DFT results

Compound, Symmetry, Theory, Average volume per atom [Å3/atom]
Cu2GaTe3, "Cc, monoclinic", r²SCAN+rVV10, 26.0
HgV2Se4, "C2/m, monoclinic", r²SCAN+rVV10, 25.1